compound	space group	functional	result
monoclinic molybdenum arsenide (MoAs4)	#15	r²SCAN	mean atomic volume 19.8 Å^3/atom
orthorhombic lanthanum gallium silicide (La2GaSi3)	#25	r²SCAN	Drude plasma frequency 4.52 eV; r.m.s. Fermi speed 5.77 ×10⁵ m/s; ρ0λ product 15.0 ×10⁻¹⁶ Ω m²; lowest plasma frequency ωp 3.45 eV; max. plasma freq. 5.42 eV; ρλ product along the best axis 11.4 ×10⁻¹⁶ Ω m²
tetragonal thorium tantalum oxide (ThTa4O12)	#139	r²SCAN	energy separation between the two highest valence bands 0.24 eV
orthorhombic lead tin sulfide (PbSnS3)	#62	r²SCAN+rVV10	compression modulus 37 GPa
tetragonal barium yttrium bismuth sulfide (Ba2Y2Bi2S)	#139	r²SCAN+rVV10	absolute value of eQV_zz/h at the sulfur nucleus 3.89 MHz; S NQR frequency ν_NQR (highest line) 1.94 MHz
Ga12Al6Sn	R-3m	r²SCAN	average atomic basin volume of gallium from Bader analysis 20.6 Å³; average atomic basin volume of aluminum from Bader analysis 13.4 Å³; average atomic basin volume of tin from Bader analysis 27.1 Å³
orthorhombic zirconium palladium silicide (Zr2Pd3Si4)	#64	r²SCAN	E_form -0.75 eV per atom
Sr3CaIrO6	R-3c	r²SCAN	electron DOS effective mass 3.7 m₀; conduction-band effective DOS at 300 K 1.8e+20 per cm³; energy offset of the next same-spin conduction band 0.00 eV; energy offset to the CBM of the other spin channel 2.80 eV; effective mass of a hole (m*h) 2.7 m₀; density-of-states mass md* for holes 3.5 m₀
cubic sodium palladium fluoride (Na6PdF8)	#225	r²SCAN	mean Pd spin moment together with the spin it induces in its surroundings 2 μB
CaPd6Ag5	Immm	r²SCAN	calculated band gap 0.00 eV
orthorhombic yttrium molybdenum nitride (YMoN3)	#40	HSE06	calculated minimum vertical gap between the valence and conduction bands 2.31 eV; calculated Eg^SOC 1.98 eV
La2Cu3InGe4	P-4m2	r²SCAN	ρ × λ (worst axis) 124 ×10⁻¹⁶ Ω m²
monoclinic C10H10ClNO4	#11	r²SCAN+rVV10 shifted to the HSE06 gap	direct optical absorption onset E_onset at 1 μm⁻¹ 4.35 eV; calculated absorption threshold measured from the band-gap energy 0.37 eV; direct optical absorption onset E_onset at 10 μm⁻¹ 4.74 eV; optical absorption coefficient for vertical transitions at a wavelength of 589 nm 0.00 per μm; limiting efficiency of a 0.5-micrometre-thick solar cell based on the direct absorption spectrum 0.0 %
monoclinic Ti3CS3	#11	r²SCAN	11 component of the elastic stiffness tensor in Voigt notation 180 GPa; 12 component of the elastic stiffness tensor in Voigt notation 47.9 GPa; 13 component of the elastic stiffness tensor in Voigt notation 30.6 GPa; 22 component of the elastic stiffness tensor in Voigt notation 250 GPa; 23 component of the elastic stiffness tensor in Voigt notation 33.0 GPa; 33 component of the elastic stiffness tensor in Voigt notation 167 GPa
tetragonal thallium cobalt chloride (Tl3CoCl5)	#140	r²SCAN+U+rVV10	Tl 6s orbital occupancy per atom 1.9; occupied Tl 6s band center relative to the valence band maximum -3.22 eV; Tl 6p orbital occupancy per atom 0.8; Co 3d orbital occupancy per atom 7.2; occupied Co 3d band center relative to the valence band maximum -3.46 eV; Cl 3p orbital occupancy per atom 5.5
monoclinic cesium thallium arsenide (CsTlAs)	#12	r²SCAN with spin–orbit coupling	magnitude of the valence-band spin splitting 0.00 meV; k-linear spin-splitting coefficient of the valence band 0.00 eV Å; conduction band spin-splitting energy 0.00 meV; spin-splitting parameter α of the conduction band 0.00 eV Å